Calculated properties

Th2AgSi3 (P-6m2) by the learned potential PET-MAD, at its own relaxed structure and not DFT's -> MLIP-relaxed volume 21.24 Å^3/atom, E_f (MLIP energies, MLIP-relaxed geometries) -0.616 eV per atom, ML-potential decomposition energy (negative if stable, all structures relaxed with the same potential) -5 meV/atom
NaAcRh4 (F-43m) by the learned potential PET-MAD, at its own relaxed structure and not DFT's -> MLIP-relaxed volume 18.39 Å^3/atom, E_f (MLIP energies, MLIP-relaxed geometries) -0.248 eV per atom, ML-potential decomposition energy (negative if stable, all structures relaxed with the same potential) 51 meV/atom
Zr3NbCN3 (Pm-3m) by the learned potential PET-MAD, at its own relaxed structure and not DFT's -> MLIP-relaxed volume 12.06 Å^3/atom, E_f (MLIP energies, MLIP-relaxed geometries) -1.516 eV per atom, ML-potential decomposition energy (negative if stable, all structures relaxed with the same potential) 105 meV/atom
YNiTe (P-3m1) by the learned potential PET-OMATPES, at its own relaxed structure and not DFT's -> MLIP-relaxed volume 26.12 Å^3/atom, E_f (MLIP energies, MLIP-relaxed geometries) -0.739 eV per atom, ML-potential decomposition energy (negative if stable, all structures relaxed with the same potential) 387 meV/atom
Rb4Cd2In7As3 (P4mm) by the learned potential PET-MAD, at its own relaxed structure and not DFT's -> MLIP-relaxed volume 30.12 Å^3/atom, E_f (MLIP energies, MLIP-relaxed geometries) -0.369 eV per atom, ML-potential decomposition energy (negative if stable, all structures relaxed with the same potential) 35 meV/atom
Ir3InB (Pm-3m) by the learned potential PET-MAD, at its own relaxed structure and not DFT's -> MLIP-relaxed volume 14.16 Å^3/atom, E_f (MLIP energies, MLIP-relaxed geometries) -0.172 eV per atom, ML-potential decomposition energy (negative if stable, all structures relaxed with the same potential) 81 meV/atom
Th2Ni2SnBi (P-4m2) by the learned potential PET-OMATPES, at its own relaxed structure and not DFT's -> MLIP-relaxed volume 23.92 Å^3/atom, E_f (MLIP energies, MLIP-relaxed geometries) -0.671 eV per atom, ML-potential decomposition energy (negative if stable, all structures relaxed with the same potential) 24 meV/atom
Ti3ZnO (Pm-3m) by the learned potential PET-MAD, at its own relaxed structure and not DFT's -> MLIP-relaxed volume 13.47 Å^3/atom, E_f (MLIP energies, MLIP-relaxed geometries) -1.264 eV per atom, ML-potential decomposition energy (negative if stable, all structures relaxed with the same potential) 46 meV/atom
Sr2ZnGaS (R3m) by the learned potential PET-MAD, at its own relaxed structure and not DFT's -> MLIP-relaxed volume 26.37 Å^3/atom, E_f (MLIP energies, MLIP-relaxed geometries) -1.201 eV per atom, ML-potential decomposition energy (negative if stable, all structures relaxed with the same potential) 58 meV/atom
YB2C (R-3m) by the learned potential PET-MAD, at its own relaxed structure and not DFT's -> MLIP-relaxed volume 11.37 Å^3/atom, E_f (MLIP energies, MLIP-relaxed geometries) -0.604 eV per atom, ML-potential decomposition energy (negative if stable, all structures relaxed with the same potential) 32 meV/atom
Sc2Ir3AuZn2 (P4/mmm) by the learned potential PET-MAD, at its own relaxed structure and not DFT's -> MLIP-relaxed volume 15.55 Å^3/atom, E_f (MLIP energies, MLIP-relaxed geometries) -0.722 eV per atom, ML-potential decomposition energy (negative if stable, all structures relaxed with the same potential) 9 meV/atom
KTe3 (Cmcm) by the learned potential PET-MAD, at its own relaxed structure and not DFT's -> MLIP-relaxed volume 42.45 Å^3/atom, E_f (MLIP energies, MLIP-relaxed geometries) -0.510 eV per atom, ML-potential decomposition energy (negative if stable, all structures relaxed with the same potential) 72 meV/atom